Simulation summary

According to LAK, oxygen vacancy in TiN(001)/m-HfO2(010)/TiN(001) stack with 7.5 extra O atoms per nm² (in the m-HfO2 dielectric, 9.7 Å from the terminating plane of the electrode at interface 2, first shell of 4 Hf, density per area 9.4×10¹³ cm⁻²) (remark: one site in one model; not checked against measurements) has a defect formation energy, EF set by the metal electrode, μ from the total energy of the O2 molecule of 6.57 eV, a scavenging reaction energy, this site's O to an inner N site of the electrode with the N pushed interface-ward or into the interface, negative if favorable of 5.99 eV, an energy cost of moving oxygen from this site into an existing nitrogen vacancy in the electrode (negative when favourable) of 1.38 eV and a segregation energy of this site's O to the nearer interface (negative = segregation favored) of 4.32 eV.